Simulation summary

compound; system; method; remark; ⁶⁷Zn C_Q [MHz]; EFG asymmetry parameter η
amorphous InGaZnO4 of low density (5.53 g/cm³); "Zn atom (neighbours O at 2.02, 2.03 and 2.12 Å; H at 1.66 Å; nearest metal Zn at 2.80 Å; 1.54 Å from the defect) at an O vacancy holding one H (charge +1; as H on metal; the missing O was bonded to 1 In and 2 Zn; nearest metals Zn at 1.5 Å, Zn at 1.6 Å, In at 2.5 Å, Ga at 2.9 Å and Zn at 3.4 Å)"; LAK on r2SCAN geometries; "such values missed their lab check; a learned potential made the glass"; 19.7; 0.38